With DFT (LDA), we obtain for a manganese dopant on a silicon site (Mn_Si) (site 2 of 3) in ordered Ge0.7Si0.3 [No. 160] (16.7% Mn-doped) a calculated gap between filled and empty levels of 0.000 eV. With DFT-r2SCAN, we obtain for CoAl2O4 [Fd-3m] a calculated gap between filled and empty levels of 2.239 eV. Calculations on neutral interstitial lithium (Li_i) in ordered GaP0.5Sb0.5 [No. 160] (simulation box of 32 atoms) with DFT-PBE yield a calculated gap between filled and empty levels of 0.000 eV. With DFT-r2SCAN, we obtain for In2AlGaAs3Sb [No. 6] a calculated gap between filled and empty levels of 0.139 eV. Calculations on Au2P3 [No. 12] with optB88-vdW yield a calculated gap between filled and empty levels of 0.000 eV. With DFT-PBE, we obtain for Zn substituting for Hg (next to 3 S and 1 Te) in Hg3S2Te [P3m1] (1 in 12) a calculated gap between filled and empty levels of 0.000 eV. Calculations on a bismuth dopant on a selenium site (Bi_Se) (site 4 of 4) in CdMn3Se4 [No. 156] (25% Bi doping, +2.4% biaxial strain in the (0001) plane) with PBEsol0 yield a calculated gap between filled and empty levels of 0.000 eV, a net spin moment of the cell of 14 μB and a largest spin moment on one atom of 4.535 μB. Calculations on a neutral silicon vacancy (V_Si) (site 1 of 5) in SnSi5 [No. 11] (simulation box of 24 atoms) with DFT (LDA) yield a calculated gap between filled and empty levels of 0.000 eV. Calculations on ordered Sn0.1Si0.9 [No. 160] with DFT-r2SCAN yield a calculated gap between filled and empty levels of 0.061 eV. With TPSS, we obtain for a tellurium dopant on an arsenic site (Te_As) (site 3 of 3) in In3Ga2P2As3 [No. 160] (16.7% Te-doped) a calculated gap between filled and empty levels of 0.000 eV. Calculations on a neutral germanium vacancy (V_Ge) (next to 4 Si) in ordered Sn0.1Ge0.2Si0.7 [No. 8] (simulation box of 30 atoms) with HSEsol (remark: doubtful: the moment doesn't fit the electron count, so bands are partly filled on this k-mesh) yield a calculated gap between filled and empty levels of 0.000 eV, a net spin moment of the cell of 0.988 μB and a largest spin moment on one atom of 0.068 μB. Calculations on ordered MoS0.25Te1.75 [No. 156] with optB88-vdW yield a calculated gap between filled and empty levels of 0.000 eV. Calculations on a germanium dopant on an antimony site (Ge_Sb) in zinc-blende InSb [No. 216] (1 out of 16) with PBEsol+D3(BJ) yield a calculated gap between filled and empty levels of 0.000 eV. With DFT (LDA), we obtain for SnBiSbTe4 [No. 12] a calculated gap between filled and empty levels of 0.199 eV. Calculations on a phosphorus dopant on a selenium site (P_Se) in KMo3Se3 [No. 176] (1 out of 12) with optB88-vdW yield a calculated gap between filled and empty levels of 0.000 eV. Calculations on Al2NP [No. 160] with vdW-DF-C09 yield a calculated gap between filled and empty levels of 0.000 eV.